DFT results

| Compound | Space group | Case | Method | Remark | Result |
|---|---|---|---|---|---|
| zinc-blende Al0.67Sc0.33N co-doped with 2.08% Be on the cation sublattice and 2.08% O on the anion sublattice | - | fully relaxed Al31Sc16BeN47O supercell, one special quasi-random structure | DFT (PBEsol) | the same calculation in HSE06 missed its lab check | computed E_gap (counting any defect levels) 2.8 eV |
| wurtzite AlN co-doped with Mg (12.5% of cation sites) and Sn (12.5% of cation sites) | - | fully relaxed Al36Mg6Sn6N48 supercell, one special quasi-random structure | r2SCAN meta-GGA | the same calculation in HSE06 missed its lab check | computed E_gap (counting any defect levels) 2.0 eV |
| tetragonal P42/nmc phase of Hf0.5Zr0.5O2 with Al on 6.25% of the cation sublattice, 1.56% of O sites vacant for charge compensation and a further 3.12% vacant without compensation | - | fully relaxed Hf15Zr15Al2O61 supercell, one special quasi-random structure | DFT (PBEsol) | not checked against measurements | computed E_gap (counting any defect levels) 1.1 eV |
| tetrachlorotitanium (TiCl4) | P2_1/c, monoclinic | - | rev-vdW-DF2 | has imaginary modes; on a k-mesh that can miss the band edges | computed E_gap 3.2 eV |
| Pca2₁ Hf0.5Zr0.5O2 with 3.12% Sr on cation sites, compensated by vacancies on 1.56% of O sites | - | (001) thin film under -1% biaxial strain, one quasirandom Zr16Hf15SrO63 supercell | HSE06 on r2SCAN+rVV10 geometries | not checked against measurements | computed E_gap (counting any defect levels) 5.2 eV |
| 180-degree domain wall lying in (100) in ferroelectric Pca21 Hf0.5Zr0.5O2 | - | with the tetragonal pattern kept and the polar layers shifted by half a cell, cations ordered in planes that alternate along c, at -3% biaxial strain across the polar axis | HSE06 on r2SCAN+rVV10 geometries | not checked against measurements | computed E_gap (of a single domain, on the supercell's k-mesh) 5.6 eV; computed E_gap (with the walls, on the supercell's k-mesh) 5.6 eV; upward shift of the valence band top from its single-domain position 0.04 eV; ΔE_CBM (vs. single domain) 0.00 eV |
| oxygen-deficient La-doped rutile TiO2 (4 Ti-site La and 2 O vacancies in 8 f.u.) | - | lowest arrangement found, stress-free, space group Cc | DD-PBE0 on r2SCAN+rVV10 geometries | not checked against measurements; the rutile cell is probably only metastable; the rutile cell is partly reconstructed | computed E_gap 4.8 eV |
| tetragonal (P42/nmc) HfO2 | - | clamped to the polar phase's (101) plane at +2% biaxial strain, in its own lowest orientation | r2SCAN+rVV10 | not checked against measurements; the tetragonal cell is distorted, and is tetragonal only on average | computed E_gap 5.2 eV |
| tetragonal Hf0.5Zr0.5O2 (P42/nmc) | - | coherent with the (011) plane of the polar phase at 0% biaxial strain, in its own most stable orientation, one SQS supercell (Hf16Zr16O64) | r2SCAN meta-GGA | not checked against measurements | computed E_gap 4.9 eV |
| perovskite-type SrTiO3/SrZrO3 superlattice with (111) interfaces | - | 3/1 cation-plane stacking, zero stress, P-1 symmetry | DFT (PBEsol) | not checked against measurements | computed E_gap 2.3 eV |
| wurtzite Al0.67Sc0.33N co-doped with Mg (4.17% of cation sites) and Si (4.17% of cation sites) | - | fully relaxed Al28Sc16Si2Mg2N48 supercell, one special quasi-random structure | HSE06 hybrid DFT | this method missed its lab check | computed E_gap (counting any defect levels) 4.4 eV |
| monoclinic (P21/c) HfO2 with Al on 3.12% and Gd on 3.12% of cation sites and compensating vacancies on 1.56% of O sites | - | fully relaxed Hf30AlGdO63 supercell, one special quasi-random structure | r2SCAN+rVV10 | not checked against measurements; 4f levels left out | computed E_gap (counting any defect levels) 4.4 eV |